Calculated properties

## defect chalcopyrite ZnGa2Se4
PBE results
directionally averaged hole effective mass (harmonic mean): 0.318 m0